At the r²SCAN level, ordered Zr0.75Ti0.25 (Cmcm, orthorhombic) shows a field gradient Vzz (Ti) of 0.99 ×10²¹ V/m², a field gradient's asymmetry (Ti) of 0.19, a quadrupole coupling size (Ti) of 5.90 MHz and a highest NQR line (Ti) of 1.26 MHz.
At the r²SCAN level, KLi2AsO4 (I-42m, tetragonal) shows a field gradient Vzz (O) of 12.1 ×10²¹ V/m², a field gradient's asymmetry (O) of 0.24, a quadrupole coupling size (O) of 7.49 MHz and a highest NQR line (O) of 2.22 MHz.
At the r²SCAN level, PrFeSi (P4/nmm, tetragonal) shows a field gradient Vzz (Fe) of -0.72 ×10²¹ V/m², a field gradient's asymmetry (Fe) of 0.13, a field gradient Vzz (Si) of 0.95 ×10²¹ V/m² and a field gradient's asymmetry (Si) of 0.15.
At the r²SCAN level, Fe5As (C2/m, monoclinic) shows a field gradient Vzz (As) of 1.30 ×10²¹ V/m², a field gradient's asymmetry (As) of 0.90, a quadrupole coupling size (As) of 9.77 MHz and a highest NQR line (As) of 5.51 MHz.
At the r²SCAN level, Ti4SnC2Te (P-6m2, hexagonal) shows a field gradient Vzz (Sn) of -31.3 ×10²¹ V/m², a field gradient's asymmetry (Sn) of 0.00, a field gradient Vzz (C) of 0.18 ×10²¹ V/m², a field gradient's asymmetry (C) of 0.00, a field gradient Vzz (Te) of 1.57 ×10²¹ V/m² and a field gradient's asymmetry (Te) of 0.00.
At the r²SCAN level, Sc3AgC (I4/mcm, tetragonal) shows a field gradient Vzz (Ag) of -0.36 ×10²¹ V/m², a field gradient's asymmetry (Ag) of 0.00 and a field gradient Vzz (C) of 0.02 ×10²¹ V/m².
According to r²SCAN, PdCu3N (Pm-3m, cubic) has a field gradient Vzz (Pd) of 0.00 ×10²¹ V/m², a field gradient Vzz (Cu) of -0.86 ×10²¹ V/m², a field gradient's asymmetry (Cu) of 0.00, a quadrupole coupling size (Cu) of 4.58 MHz, a highest NQR line (Cu) of 2.29 MHz and a field gradient Vzz (N) of 0.00 ×10²¹ V/m².
According to r²SCAN, NaSnF5 (C2/c, monoclinic) has a field gradient Vzz (Na) of -1.09 ×10²¹ V/m², a field gradient's asymmetry (Na) of 0.55, a quadrupole coupling size (Na) of 2.74 MHz, a highest NQR line (Na) of 1.44 MHz, a field gradient Vzz (Sn) of 20.6 ×10²¹ V/m² and a field gradient's asymmetry (Sn) of 0.14.
At the r²SCAN level, La6CS5 (C2/m, monoclinic) shows a field gradient Vzz (C) of 0.02 ×10²¹ V/m².
According to r²SCAN+rVV10, RbCuThSe3 (Cmcm) has a field gradient Vzz (Rb) of -1.30 ×10²¹ V/m², a field gradient's asymmetry (Rb) of 0.30, a quadrupole coupling size (Rb) of 4.20 MHz, a highest NQR line (Rb) of 2.13 MHz, a field gradient Vzz (Cu) of -0.32 ×10²¹ V/m² and a field gradient's asymmetry (Cu) of 0.96.
At the r²SCAN level, Sc4Pd7Ga6 (Im-3m, cubic) shows a field gradient Vzz (Sc) of 5.21 ×10²¹ V/m², a field gradient's asymmetry (Sc) of 0.00, a quadrupole coupling size (Sc) of 27.7 MHz, a highest NQR line (Sc) of 5.94 MHz, a field gradient Vzz (Ga) of 0.50 ×10²¹ V/m² and a field gradient's asymmetry (Ga) of 0.00.
At the r²SCAN level, Zr5Ru6Ga (Immm, orthorhombic) shows a field gradient Vzz (Ga) of 0.43 ×10²¹ V/m², a field gradient's asymmetry (Ga) of 0.68, a quadrupole coupling size (Ga) of 1.77 MHz and a highest NQR line (Ga) of 0.948 MHz.
At the r²SCAN level, SrRu(BO3)2 (R-3) shows a field gradient Vzz (Sr) of -5.99 ×10²¹ V/m², a field gradient's asymmetry (Sr) of 0.19, a quadrupole coupling size (Sr) of 44.2 MHz, a highest NQR line (Sr) of 7.34 MHz, a field gradient Vzz (Ru) of 18.8 ×10²¹ V/m² and a field gradient's asymmetry (Ru) of 0.26.
According to r²SCAN, chalcopyrite CaGeN2 has a field gradient Vzz (Ca) of 5.38 ×10²¹ V/m², a field gradient's asymmetry (Ca) of 0.00, a quadrupole coupling size (Ca) of 5.31 MHz, a highest NQR line (Ca) of 1.14 MHz, a field gradient Vzz (Ge) of 5.08 ×10²¹ V/m² and a field gradient's asymmetry (Ge) of 0.00.
According to r²SCAN, ordered Hf1.5Ti1.5Al (Pmmm, orthorhombic) has a field gradient Vzz (Al) of -0.30 ×10²¹ V/m², a field gradient's asymmetry (Al) of 0.49, a quadrupole coupling size (Al) of 1.07 MHz and a highest NQR line (Al) of 0.307 MHz.
At the r²SCAN level, Fe2CrAl (P4/mmm, tetragonal) shows a field gradient Vzz (Al) of -1.08 ×10²¹ V/m², a field gradient's asymmetry (Al) of 0.00, a quadrupole coupling size (Al) of 3.85 MHz and a highest NQR line (Al) of 1.15 MHz.
At the r²SCAN+rVV10 level, C4H3CuI2N2 (P212121) shows a field gradient Vzz (Cu) of -4.53 ×10²¹ V/m², a field gradient's asymmetry (Cu) of 0.58, a quadrupole coupling size (Cu) of 24.1 MHz and a highest NQR line (Cu) of 12.7 MHz.
At the r²SCAN+rVV10 level, CdC2H3PO3·H2O (Pmn21, orthorhombic) shows a field gradient Vzz (Cd) of -5.81 ×10²¹ V/m², a field gradient's asymmetry (Cd) of 0.63, a field gradient Vzz (P) of -2.34 ×10²¹ V/m² and a field gradient's asymmetry (P) of 0.83.
According to r²SCAN, CaZn2Si2 (P4/nmm, tetragonal) has a field gradient Vzz (Ca) of 1.09 ×10²¹ V/m², a field gradient's asymmetry (Ca) of 0.00, a quadrupole coupling size (Ca) of 1.08 MHz and a highest NQR line (Ca) of 0.231 MHz.
At the r²SCAN level, Y3FeCo8 (R-3m, rhombohedral) shows a field gradient Vzz (Fe) of -3.30 ×10²¹ V/m² and a field gradient's asymmetry (Fe) of 0.00.
At the r²SCAN level, YPt6Ge (P4/mmm, tetragonal) shows a field gradient Vzz (Y) of 1.11 ×10²¹ V/m², a field gradient's asymmetry (Y) of 0.00, a field gradient Vzz (Ge) of -1.34 ×10²¹ V/m², a field gradient's asymmetry (Ge) of 0.00, a quadrupole coupling size (Ge) of 6.34 MHz and a highest NQR line (Ge) of 1.06 MHz.
According to r²SCAN+rVV10, Cs6TeI2Br2 (C2/m, monoclinic) has a field gradient Vzz (Br) of 0.99 ×10²¹ V/m², a field gradient's asymmetry (Br) of 0.65, a quadrupole coupling size (Br) of 7.40 MHz and a highest NQR line (Br) of 3.95 MHz.
According to r²SCAN, YZr8 (I4/mmm, tetragonal) has a field gradient Vzz (Y) of -0.58 ×10²¹ V/m² and a field gradient's asymmetry (Y) of 0.00.
At the r²SCAN level, YInAl2 (P4/mmm) shows a field gradient Vzz (Al) of 2.30 ×10²¹ V/m², a field gradient's asymmetry (Al) of 0.14, a quadrupole coupling size (Al) of 8.14 MHz and a highest NQR line (Al) of 2.43 MHz.
At the r²SCAN level, Sr3MgIn (Cmcm) shows a field gradient Vzz (Mg) of -0.20 ×10²¹ V/m², a field gradient's asymmetry (Mg) of 0.03, a quadrupole coupling size (Mg) of 0.978 MHz, a highest NQR line (Mg) of 0.293 MHz, a field gradient Vzz (In) of 2.31 ×10²¹ V/m² and a field gradient's asymmetry (In) of 0.19.
At the r²SCAN+rVV10 level, C16H12N8Zn (C2/c, monoclinic) shows a field gradient Vzz (Zn) of -4.69 ×10²¹ V/m², a field gradient's asymmetry (Zn) of 0.15, a quadrupole coupling size (Zn) of 13.8 MHz and a highest NQR line (Zn) of 4.13 MHz.
At the r²SCAN level, Ti4NiAu (P4/mmm, tetragonal) shows a field gradient Vzz (Ni) of -1.59 ×10²¹ V/m², a field gradient's asymmetry (Ni) of 0.00, a quadrupole coupling size (Ni) of 6.23 MHz and a highest NQR line (Ni) of 3.11 MHz.
According to r²SCAN, RhAsSe (Pca21, orthorhombic) has a field gradient Vzz (Se) of 14.4 ×10²¹ V/m² and a field gradient's asymmetry (Se) of 0.05.
At the r²SCAN level, TiPd8 (I4/mmm, tetragonal) shows a field gradient Vzz (Ti) of -0.21 ×10²¹ V/m², a field gradient's asymmetry (Ti) of 0.00, a quadrupole coupling size (Ti) of 1.26 MHz and a highest NQR line (Ti) of 0.271 MHz.
According to r²SCAN, Ag2TeO4 (Fddd, orthorhombic) has a field gradient Vzz (Ag) of 10.7 ×10²¹ V/m², a field gradient's asymmetry (Ag) of 0.57, a field gradient Vzz (Te) of -0.92 ×10²¹ V/m², a field gradient's asymmetry (Te) of 0.95, a field gradient Vzz (O) of 14.4 ×10²¹ V/m² and a field gradient's asymmetry (O) of 0.22.
According to r²SCAN, La2CoAgGa (P21/m, monoclinic) has a field gradient Vzz (Co) of 3.30 ×10²¹ V/m², a field gradient's asymmetry (Co) of 0.18, a quadrupole coupling size (Co) of 33.6 MHz, a highest NQR line (Co) of 7.17 MHz, a field gradient Vzz (Ag) of 9.02 ×10²¹ V/m² and a field gradient's asymmetry (Ag) of 0.14.
According to r²SCAN+rVV10, Rb2BaInAs2 (Pmc21, orthorhombic) has a field gradient Vzz (Ba) of 15.0 ×10²¹ V/m², a field gradient's asymmetry (Ba) of 0.20, a quadrupole coupling size (Ba) of 85.8 MHz, a highest NQR line (Ba) of 43.2 MHz, a field gradient Vzz (In) of -4.84 ×10²¹ V/m² and a field gradient's asymmetry (In) of 0.85.